G0W0 with the Bethe-Salpeter equation (from r2SCAN) run on Ca₇Ta₁₆TeO₄₈ [I4/mmm, no. 139] finished: calculated optical energy gap from BSE on top of G0W0 = 2.29 eV, calculated exciton binding energy included in the optical gap = 0.29 eV
G0W0 with the Bethe-Salpeter equation (from r2SCAN) run on Hf₂ZrGeO₈ [I4̄2m, no. 121] finished: calculated optical energy gap from BSE on top of G0W0 = 5.65 eV, energy of the lowest-lying direct excitonic state at the G₀W₀+BSE level = 5.71 eV, calculated exciton binding energy included in the optical gap = 0.85 eV
G0W0 with the Bethe-Salpeter equation (from r2SCAN) run on CaO (remark: estimated for the indirect exciton, with the direct one at 6.37 eV) finished: calculated optical energy gap from BSE on top of G0W0 = 5.92 eV; vs expt.: band gap = 7.0 eV
G0W0 with the Bethe-Salpeter equation (from r2SCAN) run on LiAl₂O₂N [Cmc2₁, no. 36] finished: calculated optical energy gap from BSE on top of G0W0 = 6.36 eV, energy of the lowest-lying direct excitonic state at the G₀W₀+BSE level = 6.36 eV, calculated exciton binding energy included in the optical gap = 0.31 eV
G0W0 with the Wannier-Mott model (from r2SCAN) run on Y7As3Se6 [C2/m] (remark: with the binding by the Wannier-Mott model) finished: calculated optical energy gap from BSE on top of G0W0 = 0.91 eV, energy of the lowest-lying direct excitonic state at the G₀W₀+BSE level = 0.94 eV
G0W0 with the Bethe-Salpeter equation (from r2SCAN) run on CaCN₂ [R3̄m, no. 166] (remark: estimated for the indirect exciton, with the direct one at 5.79 eV) finished: calculated optical energy gap from BSE on top of G0W0 = 5.09 eV
G0W0 with the Bethe-Salpeter equation (from r2SCAN) run on TiSn₅O₁₂ [P2/c, no. 13] finished: calculated optical energy gap from BSE on top of G0W0 = 3.85 eV, calculated exciton binding energy included in the optical gap = 0.38 eV
G0W0 with the Wannier-Mott model (from r2SCAN) run on CdGa2SiP4 [I-42m] (remark: with the binding by the Wannier-Mott model) finished: calculated optical energy gap from BSE on top of G0W0 = 2.25 eV, energy of the lowest-lying direct excitonic state at the G₀W₀+BSE level = 2.26 eV
G0W0 with the Bethe-Salpeter equation (from r2SCAN) run on Hf3TiO8 [I-42m] (remark: estimated for the indirect exciton, with the direct one at 4.94 eV) finished: calculated optical energy gap from BSE on top of G0W0 = 4.79 eV
G0W0 with the Bethe-Salpeter equation (from r2SCAN) run on Ca₂₆ThC₂₇Se₉ [P6̄m2, no. 187] finished: calculated optical energy gap from BSE on top of G0W0 = 0.59 eV, calculated exciton binding energy included in the optical gap = 0.64 eV
G0W0 with the Bethe-Salpeter equation (from r2SCAN) run on Ca₁₅OsO₁₆ [P4/mmm, no. 123] finished: calculated optical energy gap from BSE on top of G0W0 = 2.00 eV, calculated exciton binding energy included in the optical gap = 1.52 eV
G0W0 with the Bethe-Salpeter equation (from r2SCAN) run on CaHgMo2O8 [I-4] (remark: estimated for the indirect exciton, with the direct one at 3.25 eV) finished: calculated optical energy gap from BSE on top of G0W0 = 3.17 eV
G0W0 with the Wannier-Mott model (from r2SCAN) run on HgSc₂HfS₆ [C2/m, no. 12] (remark: with the binding by the Wannier-Mott model) finished: calculated optical energy gap from BSE on top of G0W0 = 2.66 eV, energy of the lowest-lying direct excitonic state at the G₀W₀+BSE level = 2.67 eV
G0W0 with the Bethe-Salpeter equation (from r2SCAN) run on O3-NaScO₂ (remark: estimated for the indirect exciton, with the direct one at 6.37 eV) finished: calculated optical energy gap from BSE on top of G0W0 = 5.67 eV
G0W0 with the Bethe-Salpeter equation (from r2SCAN) run on Al2Ge5O13 [P-1] finished: calculated optical energy gap from BSE on top of G0W0 = 5.06 eV, energy of the lowest-lying direct excitonic state at the G₀W₀+BSE level = 5.06 eV, calculated exciton binding energy included in the optical gap = 0.31 eV
G0W0 with the Bethe-Salpeter equation (from r2SCAN) run on Ge₂ON₂ [Cmc2₁, no. 36] (remark: estimated for the indirect exciton, with the direct one at 4.95 eV) finished: calculated optical energy gap from BSE on top of G0W0 = 4.74 eV
G0W0 with the Bethe-Salpeter equation (from r2SCAN) run on Lu₃RhS₆ [Fdd2, no. 43] finished: calculated optical energy gap from BSE on top of G0W0 = 1.89 eV, energy of the lowest-lying direct excitonic state at the G₀W₀+BSE level = 1.90 eV, calculated exciton binding energy included in the optical gap = 0.70 eV
G0W0 with the Bethe-Salpeter equation (from r2SCAN) run on AgBe₆Au₁₁O₂₄ [C2/m, no. 12] finished: calculated optical energy gap from BSE on top of G0W0 = 1.94 eV, calculated exciton binding energy included in the optical gap = 0.59 eV
G0W0 with the Wannier-Mott model (from r2SCAN) run on Sn₁₂Ge₁₁TeO₄₈ [P2/m, no. 10] (remark: with the binding by the Wannier-Mott model) finished: calculated optical energy gap from BSE on top of G0W0 = 1.23 eV